Calculated properties

1. cassiterite (stannic oxide), iron incorporated on the tin sublattice (FeSn), charge +1, 3 unpaired electrons: r2SCAN distance from Fe to O (the 4 nearest O) 1.89 Å, stretching force constant between Fe and O (the 4 nearest O) 4.3 eV/Å², distance from Fe to O (the 5th to 6th nearest O) 1.93 Å, stretching force constant between Fe and O (the 5th to 6th nearest O) 2.3 eV/Å²
2. wurtzite zinc(II) oxide, iron incorporated on the zinc sublattice (FeZn), charge +1, 5 unpaired electrons: HSE06 distance from Fe to O (the 4 nearest O) 1.90 Å, stretching force constant between Fe and O (the 4 nearest O) 10.1 eV/Å²
3. sapphire (aluminum oxide), iron incorporated on the aluminum sublattice (FeAl), neutral, 5 unpaired electrons: PBEsol distance from Fe to O (the 3 nearest O) 1.91 Å, stretching force constant between Fe and O (the 3 nearest O) 8.7 eV/Å², distance from Fe to O (the 4th to 6th nearest O) 2.10 Å, stretching force constant between Fe and O (the 4th to 6th nearest O) 2.1 eV/Å²
4. beta-gallium(III) oxide, iron interstitial (Fe_i), charge +1, 3 unpaired electrons: r2SCAN distance from Fe to O (the nearest O) 1.81 Å, distance from Fe to O (the 2nd to 3rd nearest O) 2.00 Å, distance from Fe to Ga (the nearest Ga) 2.33 Å
5. m-hafnia, iron incorporated on the hafnium sublattice (FeHf), charge -1, 5 unpaired electrons: HSE06 distance from Fe to O (the nearest O) 1.95 Å, stretching force constant between Fe and O (the nearest O) 4.4 eV/Å², distance from Fe to O (the 2nd nearest O) 1.96 Å, stretching force constant between Fe and O (the 2nd nearest O) 4.0 eV/Å², distance from Fe to O (the 3rd nearest O) 2.05 Å, stretching force constant between Fe and O (the 3rd nearest O) 2.2 eV/Å²
6. indium gallium zinc oxide (ZnInGaO4) in No. 160, iron incorporated on the zinc sublattice (FeZn), ordered model, charge +2, 4 unpaired electrons: PBEsol (remark: its small supercell probably lowers the symmetry) distance from Fe to O (the nearest O) 1.79 Å, stretching force constant between Fe and O (the nearest O) 12.9 eV/Å², distance from Fe to O (the 2nd to 3rd nearest O) 1.88 Å, stretching force constant between Fe and O (the 2nd to 3rd nearest O) 6.7 eV/Å², distance from Fe to O (the 4th nearest O) 1.90 Å, stretching force constant between Fe and O (the 4th nearest O) 5.8 eV/Å²